{"compound": "tetragonal Cd6S3Se2Te", "space_group": "P4/mmm", "system": "pressure: 6 GPa", "method": "DFT (PBE)", "volume [Å³ per atom]": 21}
{"compound": "orthorhombic Al4MoNb", "space_group": "F222", "system": "pressure: 5 GPa", "method": "DFT (PBE)", "volume [Å³ per atom]": 16}